First-principles data

compound	system	theory	result
AlCl₃ on clean Cu(100)	0.99 intact molecules per nm²	r2SCAN+rVV10	shortest bond from adsorbate Al to surface Cu 2.62 Å; shortest bond from adsorbate Cl to surface Cu 2.40 Å; largest change in Al-Cl bond length on adsorption 0.163 Å
AlH2(Me-amd) adsorbed on Al-terminated θ-CuAl2(001)	Me-amd: N,N'-dimethylacetamidinate	rev-vdW-DF2	shortest bond from adsorbate Al to surface Cu 2.53 Å; shortest bond from adsorbate Al to surface Al 2.78 Å; shortest bond from adsorbate N to surface Al 1.92 Å; shortest bond from adsorbate C to surface Al 2.18 Å; shortest bond from adsorbate H to surface Al 1.82 Å; longest Al-N bond length within the adsorbate 2.00 Å